Calculated properties

fcc Ag, niobium at a substitutional site | DFT-PBEsol | m_loc (solute): 0.0 μ_B | change in total magnetic moment due to the defect: 0.0 μ_B
H2O⁺ + InH2 + 2e⁻ fragmentation channel of gas-phase InH2(OH2) under electron impact | PBE0-D3(BJ)//ωB97X-D3(BJ) (remark: not checked against measurements) | thermochemical threshold Eth(0 K): 12.74 eV